DFT results

formula  space group  functional  result
La5Au4In  P4/mmm  r2SCAN  energy of formation -0.80 eV/atom
Sr4Mg3F14  P-62m  r2SCAN  theoretical least direct gap 7.92 eV
In$_5$S$_8$  F-43m  r2SCAN  energy of formation -0.64 eV/atom
BaSrMgCl$_6$  P-31c  r2SCAN+rVV10  hole mass (in the ab plane) 19 m_e; hole mass (along c) 2.5 m_e
Y$_3$PdCu$_2$Al$_3$  P-62m  r2SCAN  bulk modulus 90 GPa
Ca$_3$LaAu$_4$  Im-3m  r2SCAN  field gradient Vzz (Ca) 0.43 ×10²¹ V/m²; field gradient's asymmetry (Ca) 0.00; quadrupole coupling size (Ca) 0.428 MHz; highest NQR line (Ca) 0.092 MHz; field gradient Vzz (La) 0.00 ×10²¹ V/m²
ZrNiRh$_2$  P4/mmm  r2SCAN  plasma frequency 4.98 eV; rms Fermi velocity 4.50 ×10⁵ m/s; resistivity times mean free path 9.77 ×10⁻¹⁶ Ω m²; lowest plasma frequency 4.73 eV; highest plasma frequency 5.10 eV; resistivity times mean free path along best axis 9.08 ×10⁻¹⁶ Ω m²
La2Pd2In3  C2/m  r2SCAN  electrons per atom (filled shells, In 5s) 1.1; band centre from the Fermi level (filled shells, In 5s) -5.85 eV; electrons per atom (filled shells, In 5p) 2.0; band centre from the Fermi level (filled shells, In 5p) -2.58 eV